Calculated properties

## Y8Ti (I4/mmm, tetragonal)
r2SCAN meta-GGA results
formation energy: 0.14 eV atom⁻¹

## TaNi2Pd (I4/mmm)
r2SCAN meta-GGA results
formation energy: -0.32 eV atom⁻¹

## Na5LuW4O16 (I41/a)
r2SCAN meta-GGA results
formation energy: -2.52 eV atom⁻¹

## La2CrNpS6 (P2_1/c, monoclinic)
r2SCAN meta-GGA results
formation energy: -2.03 eV atom⁻¹

## K5Y2Si4O13F (P2_1/m, monoclinic)
r2SCAN meta-GGA results
formation energy: -3.04 eV atom⁻¹

## Na3TbDy2O6 (C2/m, monoclinic)
r2SCAN meta-GGA results
formation energy: -3.05 eV atom⁻¹

## Ba2CuFe2F14 (P-1)
r2SCAN+U results
formation energy: -2.78 eV atom⁻¹

## Cs3SrMg2H9 (P-3m1)
r2SCAN meta-GGA results
formation energy: -0.36 eV atom⁻¹

## NaPdH3 (Pm-3m, cubic)
r2SCAN meta-GGA results
formation energy: -0.30 eV atom⁻¹

## Pd7Cu2Ag3 (Fmmm)
r2SCAN meta-GGA results
formation energy: -0.04 eV atom⁻¹

## AgV2F11 (I4/mcm)
r2SCAN meta-GGA results
formation energy: -2.69 eV atom⁻¹

## Zr10CoBi6 (P-31m, trigonal)
r2SCAN meta-GGA results
formation energy: -0.43 eV atom⁻¹

## Ca2YbReO6 (P2_1/c, monoclinic)
r2SCAN meta-GGA results
formation energy: -2.83 eV atom⁻¹

## Be(BH4)2 (C2/c, monoclinic)
r2SCAN+rVV10 results
formation energy: -0.11 eV atom⁻¹

## C11H15BO3 (P-1, triclinic)
r2SCAN+rVV10 results
formation energy: -0.36 eV atom⁻¹

## RaLaBr4 (C2/c, monoclinic)
r2SCAN+rVV10 results
formation energy: -2.29 eV atom⁻¹

## Hf2NbCo2 (Immm)
r2SCAN meta-GGA results
formation energy: -0.17 eV atom⁻¹

## RbLuAs2S7 (C2, monoclinic)
r2SCAN+rVV10 results
formation energy: -0.81 eV atom⁻¹

## Fr2Na2IrO4 (C2/m, monoclinic)
r2SCAN meta-GGA results
formation energy: -1.34 eV atom⁻¹

## LuCuB5O10 (Ibam, orthorhombic)
r2SCAN meta-GGA results
formation energy: -2.58 eV atom⁻¹

## LuNbOs2 (P4/mmm, tetragonal)
r2SCAN meta-GGA results
formation energy: -0.39 eV atom⁻¹

## K2AgGeBr6 (P2_1/c, monoclinic)
r2SCAN+rVV10 results
formation energy: -1.11 eV atom⁻¹

## Zr2NiAl3 (R-3m, rhombohedral)
r2SCAN meta-GGA results
formation energy: -0.63 eV atom⁻¹

## Hg2CrF8 (C2/m)
r2SCAN+U+rVV10 results
formation energy: -2.06 eV atom⁻¹